DFT results

1. Sr<sub>2</sub>AgAu (Pmc2<sub>1</sub>, #26): DFT-r2SCAN mean Bader charge (Sr) 1.32 e, mean Bader charge (Ag) -1.13 e, mean Bader charge (Au) -1.50 e
2. beta-CsSnI<sub>3</sub>: r²SCAN+rVV10 mean electron effective mass 0.13 m_e
3. Ba<sub>3</sub>Ti<sub>3</sub>O<sub>6</sub>(BO<sub>3</sub>)<sub>2</sub> (P-62m, #189): DFT-r2SCAN mean electron effective mass 1.20 m_e
4. MnNbPdSe<sub>4</sub> (Cm, #8): DFT-r2SCAN (remark: metallic, and in good metals electrons carry most of the heat) bulk over shear modulus 1.72, longitudinal sound speed 3.61 km/s, transverse sound speed 2.07 km/s, mean sound speed 2.30 km/s, Debye temperature 248 K, minimum lattice thermal conductivity 0.57 W/(m K)